{"formula": "CsCrVCl6", "sg": "P312", "xc": "PBEsol+DMFT", "max. long-lived d moment (PM state) [Bohr magnetons]": 3.007, "maximum instantaneous local moment of a d shell [Bohr magnetons]": 3.127}
{"formula": "ScFeCo2C", "sg": "P4/mmm, tetragonal", "case": "neutral cobalt monovacancy, supercell of 30 atoms", "xc": "PBEsol+DMFT", "max. long-lived d moment (PM state) [Bohr magnetons]": 0.780, "maximum instantaneous local moment of a d shell [Bohr magnetons]": 1.870}
{"formula": "TiMnRhGe", "sg": "F-43m, cubic", "xc": "PBEsol+DMFT", "max. long-lived d moment (PM state) [Bohr magnetons]": 0.125, "maximum instantaneous local moment of a d shell [Bohr magnetons]": 1.796}
{"formula": "CsMnBiCl6", "sg": "P312", "case": "neutral Cl vacancy, 27-atom cell", "xc": "PBEsol+DMFT", "max. long-lived d moment (PM state) [Bohr magnetons]": 4.873, "maximum instantaneous local moment of a d shell [Bohr magnetons]": 4.886}
{"formula": "PtCu2", "case": "(001) film, ~11 Å thick, outermost Cu replaced by Fe", "xc": "PBEsol+DMFT", "max. long-lived d moment (PM state) [Bohr magnetons]": 2.905, "maximum instantaneous local moment of a d shell [Bohr magnetons]": 2.993}
{"formula": "Sr2CoPtN", "sg": "P4/mmm, tetragonal", "xc": "PBEsol+DMFT", "max. long-lived d moment (PM state) [Bohr magnetons]": 1.611, "maximum instantaneous local moment of a d shell [Bohr magnetons]": 1.960}
{"formula": "VRu", "case": "(110) film, ~8 Å thick, outermost Ru replaced by Mn", "xc": "PBEsol+DMFT", "max. long-lived d moment (PM state) [Bohr magnetons]": 0.534, "maximum instantaneous local moment of a d shell [Bohr magnetons]": 2.171, "QP mass enhancement": 1.466}
{"formula": "K2PdH6", "sg": "Fm-3m, cubic", "xc": "PBEsol+DMFT", "max. long-lived d moment (PM state) [Bohr magnetons]": 0.010, "maximum instantaneous local moment of a d shell [Bohr magnetons]": 0.835}
{"formula": "Nb2CrFe3", "sg": "P63/mmc, hexagonal", "xc": "PBEsol+DMFT", "max. long-lived d moment (PM state) [Bohr magnetons]": 0.734, "maximum instantaneous local moment of a d shell [Bohr magnetons]": 2.132}
{"formula": "ScCo", "sg": "Pm-3m", "xc": "PBEsol+DMFT", "max. long-lived d moment (PM state) [Bohr magnetons]": 0.183, "maximum instantaneous local moment of a d shell [Bohr magnetons]": 1.353}
{"formula": "MnRhTe", "sg": "F-43m, cubic", "xc": "PBEsol+DMFT", "max. long-lived d moment (PM state) [Bohr magnetons]": 3.892, "maximum instantaneous local moment of a d shell [Bohr magnetons]": 3.992}
{"formula": "AgMnInTe3", "sg": "P1, triclinic", "xc": "PBEsol+DMFT", "max. long-lived d moment (PM state) [Bohr magnetons]": 4.798, "maximum instantaneous local moment of a d shell [Bohr magnetons]": 4.820}
{"formula": "B2 CoSi", "xc": "PBEsol+DMFT", "max. long-lived d moment (PM state) [Bohr magnetons]": 0.259, "maximum instantaneous local moment of a d shell [Bohr magnetons]": 1.311}
{"formula": "chalcopyrite CdGeP2", "sg": "I-42d, tetragonal", "case": "germanium-site niobium, 1 of 8 replaced", "xc": "PBEsol+DMFT", "max. long-lived d moment (PM state) [Bohr magnetons]": 0.836, "maximum instantaneous local moment of a d shell [Bohr magnetons]": 1.798}
{"formula": "Fe3Al2Si", "sg": "P63/mmc, hexagonal", "case": "neutral aluminum monovacancy, supercell of 36 atoms", "xc": "PBEsol+DMFT", "max. long-lived d moment (PM state) [Bohr magnetons]": 1.103, "maximum instantaneous local moment of a d shell [Bohr magnetons]": 1.960}
{"formula": "MgRuIrSn", "sg": "F-43m, cubic", "xc": "PBEsol+DMFT", "max. long-lived d moment (PM state) [Bohr magnetons]": 0.080, "maximum instantaneous local moment of a d shell [Bohr magnetons]": 1.362}
{"formula": "ZrWMoN2(010) slab", "sg": "Cc, monoclinic", "case": "7.8 Å thick layer", "xc": "PBEsol+DMFT", "max. long-lived d moment (PM state) [Bohr magnetons]": 0.103, "maximum instantaneous local moment of a d shell [Bohr magnetons]": 1.752, "QP mass enhancement": 1.056}
{"formula": "ZrV7C4S4", "sg": "Cmc21, orthorhombic", "case": "dopants far apart", "xc": "PBEsol+DMFT", "max. long-lived d moment (PM state) [Bohr magnetons]": 0.276, "maximum instantaneous local moment of a d shell [Bohr magnetons]": 1.819}
{"formula": "Ti2CoAl3", "sg": "P63/mmc, hexagonal", "xc": "PBEsol+DMFT", "max. long-lived d moment (PM state) [Bohr magnetons]": 0.407, "maximum instantaneous local moment of a d shell [Bohr magnetons]": 1.667}
{"formula": "SrBiFeTiO6", "sg": "R3, rhombohedral", "xc": "PBEsol+DMFT", "remark": "not the ground state", "max. long-lived d moment (PM state) [Bohr magnetons]": 4.675, "maximum instantaneous local moment of a d shell [Bohr magnetons]": 4.707}
{"formula": "CrPt4", "sg": "C2/m, monoclinic", "case": "platinum-site zinc (site 1 of 2), 1 of 24 replaced", "xc": "PBEsol+DMFT", "max. long-lived d moment (PM state) [Bohr magnetons]": 3.107, "maximum instantaneous local moment of a d shell [Bohr magnetons]": 3.461}
{"formula": "Cs2Ni3S4", "sg": "P63/mmc, hexagonal", "case": "sulfur-site bromine (site 1 of 2), 1 of 16 replaced", "xc": "PBEsol+DMFT", "max. long-lived d moment (PM state) [Bohr magnetons]": 0.237, "maximum instantaneous local moment of a d shell [Bohr magnetons]": 1.002}
{"formula": "ScRhNi4", "sg": "F-43m, cubic", "case": "neutral rhodium monovacancy, supercell of 24 atoms", "xc": "PBEsol+DMFT", "max. long-lived d moment (PM state) [Bohr magnetons]": 0.209, "maximum instantaneous local moment of a d shell [Bohr magnetons]": 1.201}
{"formula": "YRhInGa4", "sg": "P4/mmm, tetragonal", "case": "gallium-site copper, 1 of 16 replaced", "xc": "PBEsol+DMFT", "max. long-lived d moment (PM state) [Bohr magnetons]": 0.037, "maximum instantaneous local moment of a d shell [Bohr magnetons]": 1.166}